{"formula": "AgAuYMg", "case": "(110)-oriented film, about 7 Å thick", "xc": "DFT (PBEsol)", "near-Fermi-level density of states (DOS, window half-width ≈ 0.2 eV) [states/eV per atom]": 0.632}